Computed values

monoclinic Eu2GeSe4 (space group P2_1, No. 4) by r2SCAN+rVV10 => elastic constant (C44) 20.6 GPa, elastic constant (C55) 25.6 GPa, elastic constant (C66) 17.4 GPa, elastic constant (C15) -8.7 GPa, elastic constant (C25) 1.6 GPa, elastic constant (C35) 5.9 GPa
tetragonal TaAgO3 (space group P4/mbm, No. 127) by r2SCAN meta-GGA => energy above hull 2 meV/atom, cohesive energy 6.10 eV/atom, density 9.21 g/cm³, formation energy with spin-orbit coupling -2.223 eV/atom [experiment: TaAgO3 (perovskite type): density = 9.244 g/cm³ (X-ray cell volume)]
rhombohedral FeBi2NaO6 (space group R3, No. 146) by r2SCAN+U => nearest neighbours (Fe–O) 2.00 Å, nearest neighbours (Bi–O) 2.09 Å, nearest neighbours (Na–O) 2.29 Å
orthorhombic Ga4Sc3 (space group Immm, No. 71) by r2SCAN meta-GGA (remark: metallic, and in good metals electrons carry most of the heat) => bulk over shear modulus 1.52, longitudinal sound speed 5.45 km/s, transverse sound speed 3.23 km/s, mean sound speed 3.58 km/s, Debye temperature 402 K, minimum lattice thermal conductivity 0.94 W/(m K)